First-principles data

[LAK] MgY2Au [P4/mmm]: formation energy = -0.51 eV/atom